crystal; space group; system; method; remark; result
clean (111) surface of palladium; -; C atom (bonded to H and 2 C, and to Pd of the surface) of intact adsorbed Ru(EtCp)2, adsorption density 0.95 nm⁻²; PBEsol ΔSCF on r²SCAN+rVV10 geometries; "its lab check passed, but had no case like this; partly dissociated, with a bond stretched by over 18%"; C 1s BE (vs. EF, one-point calibration to experiment) 283.96 eV
Sr single atom + V_Se(top) + V_Se(bottom), nearest pair, in free-standing 1T-PtSe₂ monolayer; -; landing site, 46 atoms in the sheet supercell; HSE06+rVV10 on r²SCAN+rVV10 geometries; -; "E_HOMO vs. vacuum level on the side with the atom -5.00 eV; energy of the lowest unoccupied state referenced to the atom-side vacuum level -4.10 eV"
HfZrO₄ (HZO); Pc, monoclinic; Sr–Ta defect pair (Sr_Hf–Ta_Hf), polar orthorhombic phase, Hf and Zr in alternate (001) planes, charge -2, spin 1/2, about C1 symmetry, nucleus: O with 1 Ta at 2.04 Å, 1 Zr at 2.13 Å and 1 Hf at 2.14 Å, 2.04 Å from the atom with the most spin; HSE06; -; "smallest-magnitude principal value of the ¹⁷O hyperfine tensor -3.72 MHz; oxygen-17 hyperfine interaction tensor eigenvalue with the middle absolute value 7.00 MHz; largest-magnitude principal value of the ¹⁷O hyperfine tensor 8.49 MHz; core spin-polarisation contribution to A_iso(¹⁷O) 1.11 MHz"
bixbyite In2O3; Ia-3; Zn on In's site next to interstitial F, charge -1, spin 1/2, on the In site with 6 O at a mean 2.18 Å, about C1 symmetry, nucleus: In with 6 O at 2.11 to 2.24 Å, 3.53 Å from the atom with the most spin; DD-PBE0 on HSE06 geometries; -; "CQ(¹¹⁵In) 127 MHz; Voronoi atomic spin population ρ -0.001 electrons"
rock salt-type AlN:Li,P (8.33% Li, 8.33% P, relative to all cations); -; fully relaxed Al₄₀Li₄P₄N₄₈ supercell, one special quasi-random structure; r²SCAN+rVV10; -; "ECN(N) 5.7; mean bond distance of N to its bonded neighbours 1.994 Å"
aqueous conversion of [Fe(C10H12N2O8)(OH)]²⁻ (distorted pentagonal bipyramidal, sextet, ligand bound by 2 amine N and 4 carboxyl O) to [Fe(C10H12N2O8)(OH)]²⁻ (octahedral, sextet, ligand bound by 2 amine N and 3 carboxyl O); -; ligand, in any protonation state: ethylenediaminetetraacetate; r²SCAN-D4/SMD//B3LYP-D4 with no outer waters; not checked against measurements; ΔG° at 25 °C -3.9 kJ mol⁻¹
wurtzite indium(III) nitride; -; substitutional B impurity at the In site, charge state +1, 1 unpaired electron, off-center B, free-carrier scattering neglected, defect concentration 1×10²⁰ cm⁻³; r²SCAN + T-matrix and Boltzmann transport; "this method missed its lab check on dopants that give free carriers; the defect's scattering is probably a little low; leaves out scattering by the defect's spin or reorientation"; "κL (⊥ c, 300 K) 42.8 W/m·K; lattice contribution to the thermal conductivity in the c direction at 300 K 49.5 W/m·K"
bare Si(111), with adatoms and rest atoms (2×2); -; "surface Si atom (bonded to 3 Si, and to Cl of the adsorbate; 1.2 Å below the adsorbate-free surface's top heavy atom) beside reacted MoO2Cl2 (split into ClMoO2 (on Si) and Cl (on Si)), coverage 0.65 per nm²"; r²SCAN ΔSCF on r²SCAN+rVV10 geometries; "its lab check passed, but had no case like this; the real surface's full reconstruction is left out; other products may be lower; less sure, as electrons probably drifted into a level that the hole pulls down"; "BE(Si 2p3/2) relative to E_vac of the surface prior to adsorption (single-line experimental calibration) 104.95 eV; binding energy offset of the silicon 2p3/2 photoemission peak from the substrate's own peak 0.87 eV; final-state (screening) contribution to the Si 2p3/2 binding energy shift from the substrate line 0.26 eV"
reaction MoCp2Cl2* → MoCp2Cl* + Cl* on Mo(110) precovered with 11.4 H per nm²; -; slab area 1.75 × 10⁻¹⁴ cm² per cell; harmonic transition-state theory on optB88-vdW//rev-vdW-DF2; "the same calculation in rev-vdW-DF2 missed its lab check on clean surfaces' barriers; any barrier to entering the layer is left out; may be too fast, as any rise to the separated fragments isn't counted"; log10 of the probability of reaction per impinging gas molecule at 300 °C, provided the layer does not block it 0.0
WSi₂ (tungsten disilicide); I4/mmm, tetragonal; interstitial Nb (Nbᵢ) diffusion; r2SCAN; not checked against measurements; "activation energy for migration within the (001) plane 1.96 eV; upper bound on the 3D migration barrier 3.99 eV; energy of the true interstitial relative to the lowest-energy configuration, in which it occupies a host site 0.59 eV; migration barrier for purely interstitial diffusion, without occupying a host lattice site 1.37 eV"
amorphous HfO₂/amorphous InGaZnO₄ heterostructure; -; "O atom (bonded to 3 Hf at 2.04 to 2.13 Å; 2.7 Å from the defect's centre; 1.7 Å into the amorphous HfO2 from the interface) at an O vacancy with added H (charge +3; 2.7 Å into the amorphous HfO2 from the interface) in a stack"; HSE06; "one small model of the interface; includes a wider rearrangement of the stack; atoms move off their sites; the passivant doesn't stay bonded at the defect"; ground-state IAO charge of O -0.75 e
the reaction CH3CH(CH3)NC(CH2)NCH(CH3)CH3* → CH3CH(CH3)NC(CH)NCH(CH3)CH3* + H* on Co/Si-terminated CoSi2(110); -; -; harmonic transition-state theory on r²SCAN+rVV10//rev-vdW-DF2; the same calculation in rev-vdW-DF2 missed its lab check on barriers; "base-10 logarithm of the forward reaction rate constant in s⁻¹ at 200 °C 7.3; base-10 logarithm of the forward reaction rate constant in s⁻¹ at 300 °C 8.4; base-10 logarithm of the forward reaction rate constant in s⁻¹ at 400 °C 9.1; log10 of the reverse rate constant in s⁻¹ at 300 °C, per site at unit coverages 5.1"
SiHMe3 adsorbed on hydroxylated wurtzite ZnO(0001), with 5.6 bridging OH per nm²; -; 0.92 intact molecules per nm²; RPBE-D3//r²SCAN+rVV10; "not checked against measurements; the slab has an unscreened polarization field; at best metastable, as a reacted form is lower in r2SCAN+rVV10"; adsorption energy, defined as E(adsorbate/surface) − E(surface) − E(free adsorbate) -0.65 eV
ZrB₂ (zirconium diboride); P6/mmm, hexagonal; O at an interstitial site, alternative low-energy site, O coordinated by 1 B, 1.29 Å from the nearest ideal B position; r2SCAN; -; "q_Bader(O) -1.55 e; QTAIM atomic basin volume of O 8.0 Å3"
monoclinic hafnium dioxide; P2₁/c, monoclinic; substitutional Pb impurity at the Hf site, charge +1, spin 1/2, about C1 symmetry, nucleus: Pb with 7 O at 2.10 to 2.35 Å, part of the defect, 2.35 Å from the atom with the most spin; HSE06; the isotropic part lacks core polarization; "²⁰⁷Pb isotropic hyperfine constant A_iso -60.1 MHz; anisotropic ²⁰⁷Pb hyperfine constant b (A∥ = a + 2b) -5.40 MHz"
molybdenite (molybdenum(IV) sulfide); P6₃/mmc, hexagonal; F–O defect pair (F_S–O_S), 2H polytype, at the measured lattice, charge +1, C3v symmetry, local vibrational mode: the 2nd highest of 3, 2-fold degenerate; HSE06; -; harmonic vibrational wavenumber 522 cm⁻¹
gaseous Sb(NCO)3; -; name: tris(isocyanato)antimony; binary-encounter-Bethe (BEB) theory on G0W0 levels//ωB97X-D3(BJ); not checked against measurements; "electron-impact ionization rate constant (Maxwellian EEDF, Te = 2 eV) 2.2e-16 m³/s; electron-impact ionization rate constant (Maxwellian EEDF, Te = 3 eV) 2.2e-15 m³/s; electron-impact ionization rate constant (Maxwellian EEDF, Te = 5 eV) 1.7e-14 m³/s; electron-impact ionization rate constant (Maxwellian EEDF, Te = 10 eV) 9.9e-14 m³/s"
β-Ga2O3; C2/m; Pt on Ga's site, charge 0, spin 1/2, on the Ga site with 6 O at a mean 2.00 Å, about C1 symmetry, nucleus: Pt with 6 O at 2.01 to 2.29 Å, part of the defect and with the most spin; r²SCAN on HSE06 geometries; "transition-metal guests' couplings missed their lab check; the orbital term is left out, and may be large; in a test radical the isotropic part was over 25% off the all-electron value"; ¹⁹⁵Pt dipolar hyperfine constant A_dip (A∥ = A_iso + 2A_dip) 224 MHz
gas-phase dissociative ionization e⁻ + BMe2(tBu) → BMe2⁺ + tBu + 2 e⁻; -; -; B2GP-PLYP-D3(BJ)//ωB97X-D3(BJ); not checked against measurements; thermochemical onset at 0 K 9.88 eV
reaction HCOOH* → HCO* + OH* on Rh(211) precovered with 1.7 (MeCp) per nm²; -; slab area 1.78 × 10⁻¹⁴ cm² per cell; RPBE//rev-vdW-DF2; "the layer has a lower arrangement that the search missed; any barrier to entering the layer is left out"; saddle-point energy with respect to the gaseous reactant 0.21 eV
gaseous SeCl(NEt2); -; name: chloro(diethylamido)selenium; G0W0@ωB97X-D3(BJ)//ωB97X-D3(BJ); not checked against measurements; "ionization energy of occupied level 16, counted from the highest, degenerate levels grouped 20.5 eV; ionization energy of occupied level 17, counted from the highest, degenerate levels grouped 21.9 eV; ionization energy of occupied level 18, counted from the highest, degenerate levels grouped 23.4 eV; ionization energy of occupied level 19, counted from the highest, degenerate levels grouped 24.8 eV; ionization energy of occupied level 20, counted from the highest, degenerate levels grouped 25.1 eV; ionization energy of occupied level 21, counted from the highest, degenerate levels grouped 28.7 eV"
surface-hydroxylated m-ZrO₂(-111) (4.5 OH_br/nm²); -; "O atom (in C4H13HfN2O; bonded to H and Hf, and to Zr of the surface) of the adsorbed product of the step O-Hf(NMe2)3* + H2O → O-Hf(NMe2)2(OH)* + HNMe2 (earlier: Hf(NMe2)4 binds at O-H and loses NMe2 as HNMe2), adsorption density 0.75 nm⁻²"; HSE06 ΔSCF on r²SCAN+rVV10 geometries; "its lab check passed, but had no case like this; the product may have lower forms"; "BE(O 1s) relative to E_vac of the surface prior to adsorption (single-line experimental calibration) 536.86 eV; binding energy offset of the oxygen 1s photoemission peak from the substrate's own peak 2.23 eV"
amorphous In-Ga oxide (In:Ga = 1:1); -; O atom (neighbours In at 2.01 Å (which has 5 O), In at 2.04 Å (5 O), In at 2.22 Å (6 O)), defect-free, quenched sample 7, 1 eV broadening, energy scale calibrated to ZnO's measured peak; r²SCAN with a full core hole; "such values missed their lab check; a learned potential made the glass"; "oxygen K-edge photoabsorption onset (defined by σ reaching 0.25 Mb) 530.85 eV; center of mass of the O K-edge XAS spectrum between 528 and 548 eV 538.55 eV; photon energy of the 1st of 4 absorption maxima at the oxygen K edge 532.5 eV; O K-edge photoabsorption peak location (no. 2 of 4) 537.0 eV; position of the 3rd of 4 oxygen K-edge X-ray absorption peaks 538.8 eV; energy of the 4th of 4 peaks in the oxygen K-edge X-ray absorption spectrum 544.6 eV"
amorphous SiO₂ surface bearing 4.1 OH per square nanometre; -; etch step (*O)2Si(OH)2 + H2O(g) → (*O)Si(OH)3 + *OH (H2O breaking the Si-O back bond), Si site with initial Si–O bond lengths of 1.60, 1.63, 1.64 and 1.64 Å, cell area 1.45 nm²; r²SCAN+rVV10; "one patch of a glass that a learned potential made; one site of one small amorphous model; the surface is metastable, as it has a lower form"; "new silicon–oxygen bond length in the product 1.63 Å; new oxygen–hydrogen bond length in the product 0.98 Å"
interstitial copper within the layer of free-standing single-layer 1T-PtSe₂; -; -; r²SCAN+rVV10; -; stable charge state at midgap Fermi level 0.00 e
polar orthorhombic (Pca21) Hf0.5Zr0.5O2 with Sc on 9.38% of the cation sites and V on 9.38% of the cation sites; -; stress-free, one quasi-random Hf13Zr13Sc3V3O64 cell, single domain, axis 1 the long one and 3 along the polarization as counted from fluorite; HSE06; "not checked against measurements; uncertain, as one strain is very soft"; "piezoelectric strain coefficient d31 -4.2 pm/V; piezoelectric strain coefficient d32 -1.1 pm/V; piezoelectric strain coefficient d15 -18.0 pm/V; piezoelectric strain coefficient d24 -3.6 pm/V"
AlN(10-10), with one F on each top Al and one H on each top N; -; N atom (bonded to 2 C and Hf, and to Al of the surface) of intact adsorbed Hf(NMe2)4, adsorption density 1.08 nm⁻²; PBEsol ΔSCF on r²SCAN+rVV10 geometries; not checked against measurements; shift of the nitrogen 1s binding energy from that of nitrogen bonded to 2 C and one Hf in tetrakis(dimethylamino)hafnium vapour 1.02 eV
InGaZnO₄ quenched into the amorphous state at 3 K ps⁻¹; -; "O atom (of a hydroxyl; neighbours Ga at 1.95 Å (which has 4 O), Zn at 2.05 Å (4 O), Zn at 2.11 Å (4 O); H at 1.021 Å; 1.02 Å from the defect) at an O vacancy holding two H (charge +2; as one H on metal and a hydroxyl; the missing O was bonded to 2 In and 2 Zn; nearest metals In at 2.1 Å, In at 2.1 Å, Zn at 2.2 Å, Zn at 2.5 Å and Ga at 3.4 Å)"; LAK ΔSCF on r²SCAN geometries; "a learned potential made the glass; without the cell's charged background, about 0.2 eV higher per unit of positive charge"; O 1s core-level shift (CLS) from the mean O binding energy in the pristine film 1.50 eV
Zr(cyclo[C(CH2)CHCHCHCH])(CH3O)(MeCp)(CH3) adsorbed on Si-terminated ZrSi2(021) (axes c < a < b); -; -; RPBE//rev-vdW-DF2; the same calculation in rev-vdW-DF2 missed its lab check; formation energy w.r.t. Zr(s) + CH₄(g) + H₂O(g) + H₂(g) 13.89 eV
Al vacancy in the interfacial region of pseudomorphic Al₀.₅Ga₀.₅N on GaN(0001); -; 6.0-Å depth in Al₀.₅Ga₀.₅N relative to interface 2, where Al₀.₅Ga₀.₅N meets the (000-1) N-face of GaN, 4 bonds to N; r2SCAN; "one site in one model; one charge is only metastable; a broken-symmetry spin state; the same calculation in HSE06 missed its lab check"; Fermi level position above the GaN VBM where the stable charge state changes between +1 and 0 -0.16 eV
Si₂H₆* + F* ⟶ SiH₃SiH₂* + HF* over the Si-terminated tetragonal-phase MoSi₂(112) slab precovered with 14.5 F atoms per nm²; -; slab area 1.24 × 10⁻¹⁴ cm² per cell; harmonic transition-state theory on optB88-vdW//rev-vdW-DF2; "the same calculation in rev-vdW-DF2 missed its lab check on clean surfaces' barriers; the surface itself rearranges; an adsorbed state may be short-lived; the layer rearranges into a higher form than its reference, and a lower one may exist; the layer has a lower arrangement that the search missed; the barrier may be too high, as the path starts above the reactants' lowest state; may include a further rebuilding of the surface"; log10 of the reverse rate constant in s⁻¹ at 300 °C, per site at unit coverages 0.0
wurtzite AlN with Ga on 12.5% of the cation sites and Y on 12.5% of the cation sites; -; stress-free, one quasi-random Al36Ga6Y6N48 cell, lowest unconstrained path found for polarization reversal in 48 formula units; r2SCAN; not checked against measurements; ferroelectric switching barrier 65.9 meV per formula unit